Computed values

compound  space group  system  functional  remark  result
MoPd8  I4/mmm, tetragonal  +1.5% biaxial strain in the (001) plane  HSE06  doubtful: the average over energy may be far from the value at the Fermi level itself, and can even change the other way  density of states within about 0.2 eV of the Fermi level 0.513 states/eV per atom
AgCo4Ni3  P3m1, trigonal  -  optB88-vdW  -  density of states within about 0.2 eV of the Fermi level 1.053 states/eV per atom; spin polarisation near the Fermi level -67.75 %; largest spin moment on one atom 1.647 μB
Mn6SiGeC2  I-42m, tetragonal  -  r2SCAN+rVV10  -  density of states within about 0.2 eV of the Fermi level 0.430 states/eV per atom; spin polarisation near the Fermi level -15.33 %; largest spin moment on one atom 3.106 μB
Rb2Al2PbSn  P4mm, tetragonal  +4.5% shear strain between [110] and [001]  vdW-DF-C09  doubtful  density of states within about 0.2 eV of the Fermi level 0.180 states/eV per atom